| formula | symmetry | system | theory | remark | CBM effective mass [m_e] | lab value |
|---|---|---|---|---|---|---|
| antifluorite Li2Se | #225 | at 1.5 GPa | r²SCAN+D4 | - | 0.36 | - |
| NaN3 | R-3m | +3% uniaxial strain along [0001] | DFT (PBEsol) | - | 1.47 | - |
| K2Te | Fm-3m | +2% biaxial strain in the (001) plane | DFT-LDA | - | 0.28 | - |
| SrAlGeH | #156 | +1% biaxial strain in the (0001) plane | GLLB-SC | - | 0.25 | - |
| LiScS2 | #166 | - | MS2 | - | 0.56 | - |
| rocksalt BaTe | - | -2% biaxial strain in the (110) plane | DFT-LDA | doubtful | 0.33 | - |
| Ga2InN3 | #156 | - | DFT (PBE) | - | 0.08 | - |
| ordered Sn0.5Si0.5O2 | #141 | - | DFT (PBEsol) | - | 0.27 | - |
| ordered In0.5Al0.5P | #156 | - | DFT (PBE) | doubtful | 0.14 | - |
| B2 CsBr | - | - | DFT (PBEsol) | - | 0.30 | - |
| half-Heusler TiNiSn | - | at 5 GPa | DFT (PBEsol) | - | 0.72 | TiNiSn (half-Heusler, F-43m): electron mass = 1.9 m_e (polycrystal, 1.3e+19 carriers per cm³, 298 K, density-of-states, derived from Seebeck coefficient and carrier density, minor Ti6Sn5 and Sn phases, Seebeck and Hall) |
| rocksalt NaF | - | -3% uniaxial strain along [110] | r²SCAN+D4 | - | 0.57 | - |
| PbHCl | #129 | - | DFT (PBEsol) | doubtful | 0.24 | - |
| B2AlN3 | I-4m2 | - | optB86b-vdW | - | 0.44 | - |
| ordered Ba0.75Sr0.25F2 | #221 | - | DFT (PBEsol) | - | 0.63 | - |
| RbKMg2F6 | Fm-3m | - | PBE+D4 | - | 0.49 | - |
| BN | #216 | +1% biaxial strain in the (001) plane | RPBE | - | 0.40 | - |
| YGaN2 | #156 | - | DFT (PBE) | - | 0.14 | - |
| Tl2SiF6 | #225 | on the lattice of K2SiF6 | DFT (PBE) | - | 0.50 | - |
| rocksalt MgSe | - | - | DFT (PBE) | - | 0.28 | - |
| ordered Sc0.5Al0.5N | #12 | - | DFT-LDA | - | 0.52 | - |
| Al2AsSb | P-4m2 | at 4 GPa | WC | - | 0.17 | - |
| cubic BAs | #216 | +3% biaxial strain in the (001) plane, other dimensions held | PBE+D4 | - | 0.31 | - |
| wurtzite CdS | #186 | - | DFT-LDA | - | 0.11 | electron mass = 0.21 m_e (wurtzite, 300 K) |